PBE predicts that V$_\text{O}^{0}$ (next to 2 Mg and 2 Si) in MgSiO$_3$ in #155 (40-atom cell, chemical potentials of the pure elements) has a formation energy E$_f$ of 6.02 eV.

PBEsol predicts that V$_\text{O}^{0}$ in B1 ZnO (oxygen-rich, 54 atoms/cell) has a formation energy E$_f$ of 4.07 eV.

r2SCAN gives Fe$_\text{Ni}^{0}$ in FeNiB$_2$ in #12 (24-atom cell, chemical potentials of the pure elements) (remark: doubtful: it includes the strain energy of another functional's geometry) a formation energy E$_f$ of 0.19 eV.

LDA gives S$_\text{i}^{0}$ in CoSbS in #198 (24-atom cell, chemical potentials of the pure elements) (remark: doubtful: it includes the strain energy of another functional's geometry) a formation energy E$_f$ of 2.07 eV.

SevenNet-l3i5 (machine-learned potential) predicts that N$_\text{i}^{0}$ in GaAl$_3$N$_4$ in #156 (biaxially strained by +3% in the (0001) plane, supercell of 32 atoms, pure-element chemical potentials) has a formation energy E$_f$ of 3.40 eV.

optB88-vdW gives Si$_\text{Ta}^{0}$ in Ta$_2$NbSi$_6$ in #21 (36-atom cell, chemical potentials of the pure elements) (remark: doubtful: it includes the strain energy of another functional's geometry) a formation energy E$_f$ of 4.50 eV.

PBEsol predicts that Pt$_\text{i}^{0}$ in Pt$_5$ZnP in #123 (28-atom cell, chemical potentials of the pure elements) (remark: doubtful: it includes the strain energy of another functional's geometry) has a formation energy E$_f$ of 2.80 eV.

PET-MAD-S 1.6 (machine-learned potential) gives V$_\text{Rh}^{0}$ in LiRh in #187 (lithium-rich, 36 atoms/cell) a formation energy E$_f$ of 1.35 eV.